Calculated properties

Within DFT-PBE, Al4As3Sb in Amm2 is found to have a volume of 25.2 Å³ per atom.
NiCuAl3 in P-3m1 was studied in EAM (force field), where its volume equals 15.8 Å³ per atom.